DFT results

crystal & case & functional & remark & result \\
\hline
α-cristobalite SiO$_{2}$(101) slab with single (Q3) silanols at a coverage of 4.9 nm⁻² & F atom (bonded to Ge) of intact adsorbed GeF4, θ = 0.61 nm⁻² & HSE06 ΔSCF on r²SCAN+rVV10 geometries & its lab check passed, but had no case like this; at best metastable, as a reacted form is lower & core-level F 1s binding energy (from the vacuum level of the adsorbate-free surface, calibrated to one measured line) 691.59 eV \\
amorphous InGaZnO$_{4}$ with a low mass density of 5.24 g cm⁻³ & O atom (neighbours Ga at 1.86 Å (which has 4 O), Ga at 1.86 Å (4 O), In at 2.17 Å (5 O)), quenched, defect-free, sample ID 3, 1 eV broadening applied, energy calibrant: measured ZnO peak & LAK with a full core hole on r²SCAN geometries & not checked against measurements; a learned potential made the glass & peak cross-section of the O K-edge absorption (1st of 3 peaks) 0.93 Mb; peak cross-section of the O K-edge absorption (2nd of 3 peaks) 0.90 Mb; peak cross-section of the O K-edge absorption (3rd of 3 peaks) 0.55 Mb \\